Crystal; System; Functional; Remark; O-H separation at the saddle point for the dissociating bond [Å]; Rigid-slab imaginary frequency at the first-order saddle point, given as a positive number [cm-1]; net charge on the adsorbate at the saddle point (Bader partitioning) [e]; ΔE_ZPE‡ for the forward reaction [eV]
HCOOH* dissociation to HCOO* + H* on (CH3)3CN/Mo(110) with 1.7 (CH3)3CN species/nm²; slab cell with a surface area of 1.75 nm²; rev-vdW-DF2; further bonds break past the saddle; 1.25; 1351; -1.27; -0.19